First-principles data

[r2SCAN] La3UO6Cl3 in P63/m: strongest IR peak position = 503 cm⁻¹, intensity of the strongest IR band = 2352 km/mol, sum of IR intensities = 9960 km/mol, highest infrared-active longitudinal optical mode frequency = 589 cm⁻¹
[r²SCAN+U and HSE06] monoclinic NiTi(PO4)2 in P21/m, no. 11: strongest IR peak position = 994 cm⁻¹, intensity of the strongest IR band = 2300 km/mol, sum of IR intensities = 12047 km/mol, highest infrared-active longitudinal optical mode frequency = 1308 cm⁻¹
[r²SCAN+rVV10 and r²SCAN] orthorhombic Ba2CdTe3 in Pnma, no. 62: strongest IR peak position = 97 cm⁻¹, intensity of the strongest IR band = 177 km/mol, sum of IR intensities = 848 km/mol, highest infrared-active longitudinal optical mode frequency = 162 cm⁻¹
[r²SCAN and HSE06] Ba2Cu(PO4)2 in C2/m: strongest IR peak position = 930 cm⁻¹, intensity of the strongest IR band = 2226 km/mol, sum of IR intensities = 7519 km/mol, highest infrared-active longitudinal optical mode frequency = 1155 cm⁻¹
[r²SCAN+rVV10 and r²SCAN] hexagonal W3MoSe4S4 in P-6m2, no. 187: strongest IR peak position = 293 cm⁻¹, intensity of the strongest IR band = 94.7 km/mol, sum of IR intensities = 152 km/mol, highest infrared-active longitudinal optical mode frequency = 429 cm⁻¹
[r²SCAN+U and HSE06] MgAlCrO4 spinel in Imma, no. 74: strongest IR peak position = 491 cm⁻¹, intensity of the strongest IR band = 636 km/mol, sum of IR intensities = 4776 km/mol, highest infrared-active longitudinal optical mode frequency = 800 cm⁻¹
[r²SCAN+rVV10 and r²SCAN] B2S2O9 in C2: strongest IR peak position = 851 cm⁻¹, intensity of the strongest IR band = 2206 km/mol, sum of IR intensities = 11542 km/mol, highest infrared-active longitudinal optical mode frequency = 1456 cm⁻¹
[r2SCAN] tetragonal Ca4Al6CrO16 in I-4, no. 82: strongest IR peak position = 850 cm⁻¹, intensity of the strongest IR band = 3273 km/mol, sum of IR intensities = 16385 km/mol, highest infrared-active longitudinal optical mode frequency = 986 cm⁻¹
[r²SCAN+rVV10 and r²SCAN] As2SeS2 in P21/c: strongest IR peak position = 291 cm⁻¹, intensity of the strongest IR band = 516 km/mol, sum of IR intensities = 1195 km/mol, highest infrared-active longitudinal optical mode frequency = 374 cm⁻¹
[r²SCAN+rVV10 and r²SCAN] orthorhombic Sr3SbP in Pnma, no. 62: strongest IR peak position = 230 cm⁻¹, intensity of the strongest IR band = 380 km/mol, sum of IR intensities = 1733 km/mol, highest infrared-active longitudinal optical mode frequency = 283 cm⁻¹
[r²SCAN+U and HSE06] rhombohedral ZnCoF6 in R-3, no. 148: strongest IR peak position = 615 cm⁻¹, intensity of the strongest IR band = 1152 km/mol, sum of IR intensities = 2347 km/mol, highest infrared-active longitudinal optical mode frequency = 702 cm⁻¹
[r²SCAN+U and HSE06] rhombohedral RbFe3(SeO4)2(OH)6 in R-3m, no. 166: strongest IR peak position = 3574 cm⁻¹, intensity of the strongest IR band = 3362 km/mol, sum of IR intensities = 18593 km/mol, highest infrared-active longitudinal optical mode frequency = 3618 cm⁻¹
[r²SCAN+U and HSE06] rhombohedral FeCrF6 in R-3, no. 148: strongest IR peak position = 520 cm⁻¹, intensity of the strongest IR band = 1527 km/mol, sum of IR intensities = 3476 km/mol, highest infrared-active longitudinal optical mode frequency = 692 cm⁻¹
[r2SCAN] Sn2GeSi in I-42d: strongest IR peak position = 343 cm⁻¹, intensity of the strongest IR band = 90.0 km/mol, sum of IR intensities = 204 km/mol, highest infrared-active longitudinal optical mode frequency = 344 cm⁻¹
[r²SCAN+rVV10 and r²SCAN] tetragonal InSnO2F in P4mm, no. 99: strongest IR peak position = 267 cm⁻¹, intensity of the strongest IR band = 1217 km/mol, sum of IR intensities = 3157 km/mol, highest infrared-active longitudinal optical mode frequency = 646 cm⁻¹
[r2SCAN] X2-yttrium orthosilicate: strongest IR peak position = 969 cm⁻¹, intensity of the strongest IR band = 878 km/mol, sum of IR intensities = 6473 km/mol, highest infrared-active longitudinal optical mode frequency = 1050 cm⁻¹
[r²SCAN+U and HSE06] monoclinic Fe4O(PO4)2 in P21/c, no. 14: strongest IR peak position = 1108 cm⁻¹, intensity of the strongest IR band = 1036 km/mol, sum of IR intensities = 9978 km/mol, highest infrared-active longitudinal optical mode frequency = 1171 cm⁻¹
[r2SCAN] monoclinic Zn2(SeO4)(TeO3) in P21, no. 4: strongest IR peak position = 831 cm⁻¹, intensity of the strongest IR band = 548 km/mol, sum of IR intensities = 5684 km/mol, highest infrared-active longitudinal optical mode frequency = 890 cm⁻¹
[r2SCAN] triclinic Rb2Zn(H2P2O7)2·2H2O in P-1, no. 2: strongest IR peak position = 2619 cm⁻¹, intensity of the strongest IR band = 7995 km/mol, sum of IR intensities = 34849 km/mol, highest infrared-active longitudinal optical mode frequency = 3492 cm⁻¹
[r²SCAN+rVV10 and r²SCAN] tetragonal BaAg2SiSe4 in I-42m, no. 121: strongest IR peak position = 413 cm⁻¹, intensity of the strongest IR band = 697 km/mol, sum of IR intensities = 1614 km/mol, highest infrared-active longitudinal optical mode frequency = 428 cm⁻¹
[r²SCAN+U and HSE06] monoclinic CaLa3Co2O8 in Cm, no. 8: strongest IR peak position = 258 cm⁻¹, intensity of the strongest IR band = 2798 km/mol, sum of IR intensities = 11617 km/mol, highest infrared-active longitudinal optical mode frequency = 711 cm⁻¹
[r²SCAN+rVV10 and r²SCAN] ZnBeTe2 in I-42d: strongest IR peak position = 446 cm⁻¹, intensity of the strongest IR band = 491 km/mol, sum of IR intensities = 1040 km/mol, highest infrared-active longitudinal optical mode frequency = 465 cm⁻¹
[r²SCAN+U and HSE06] trigonal CeSiBO5 in P31, no. 144: strongest IR peak position = 869 cm⁻¹, intensity of the strongest IR band = 1714 km/mol, sum of IR intensities = 7175 km/mol, highest infrared-active longitudinal optical mode frequency = 1146 cm⁻¹
[r²SCAN+U and HSE06] orthorhombic SrV2O(PO4)2 in Pnma, no. 62: strongest IR peak position = 1068 cm⁻¹, intensity of the strongest IR band = 1475 km/mol, sum of IR intensities = 11979 km/mol, highest infrared-active longitudinal optical mode frequency = 1250 cm⁻¹
[r2SCAN] orthorhombic BaPbGeO4 in P212121, no. 19: strongest IR peak position = 681 cm⁻¹, intensity of the strongest IR band = 519 km/mol, sum of IR intensities = 4680 km/mol, highest infrared-active longitudinal optical mode frequency = 790 cm⁻¹
[r²SCAN+U and HSE06] Sr3Fe3NbSi2O14 in P321: strongest IR peak position = 845 cm⁻¹, intensity of the strongest IR band = 2781 km/mol, sum of IR intensities = 20452 km/mol, highest infrared-active longitudinal optical mode frequency = 1016 cm⁻¹
[r²SCAN+rVV10 and r²SCAN] tetragonal MgGa2SnAs4 in I-42m, no. 121: strongest IR peak position = 241 cm⁻¹, intensity of the strongest IR band = 708 km/mol, sum of IR intensities = 1750 km/mol, highest infrared-active longitudinal optical mode frequency = 339 cm⁻¹
[r2SCAN] tetragonal SrAgTeF in P4/nmm, no. 129: strongest IR peak position = 261 cm⁻¹, intensity of the strongest IR band = 360 km/mol, sum of IR intensities = 966 km/mol, highest infrared-active longitudinal optical mode frequency = 340 cm⁻¹
[r2SCAN] triclinic SrB4O6F2 in P-1, no. 2: strongest IR peak position = 1103 cm⁻¹, intensity of the strongest IR band = 2136 km/mol, sum of IR intensities = 10376 km/mol, highest infrared-active longitudinal optical mode frequency = 1515 cm⁻¹
[r²SCAN+U and HSE06] SrMo2O2(P2O7)2 in P21/c: strongest IR peak position = 962 cm⁻¹, intensity of the strongest IR band = 3423 km/mol, sum of IR intensities = 22513 km/mol, highest infrared-active longitudinal optical mode frequency = 1271 cm⁻¹
[r2SCAN] orthorhombic perovskite calcium zirconium sulfide: strongest IR peak position = 121 cm⁻¹, intensity of the strongest IR band = 674 km/mol, sum of IR intensities = 5448 km/mol, highest infrared-active longitudinal optical mode frequency = 397 cm⁻¹
[r²SCAN+U and HSE06] monoclinic TiV3O9 in Cc, no. 9: strongest IR peak position = 775 cm⁻¹, intensity of the strongest IR band = 3419 km/mol, sum of IR intensities = 30875 km/mol, highest infrared-active longitudinal optical mode frequency = 1018 cm⁻¹